Calculated properties

diamond cubic Si (Fd$\bar{3}$m), (S$_{\mathrm{Si}}$ + Te$_{\mathrm{Si}}$) complex, charge 0, atom: Te with 3 Si at 2.57 Å and 1 S at 3.21 Å, part of the defect
functional: PBEsol ΔSCF on r2SCAN geometries
remark: such values missed their lab check, which had only other elements; one k-point can split like atoms by about 0.3 eV; less sure, as charge may have moved towards the hole
Te 3d BE shift referenced to the tellurium-on-silicon defect with charge +2: -1.51 eV